Calculated properties

BaSrTi2O6 in Fm-3m / PBEsol (remark: doubtful: the cell and its end members may not have kept one structure) / ΔH_mix relative to SrTiO₃ (Pm3̄m) and BaTiO₃ (Pm3̄m): 5.669 meV/atom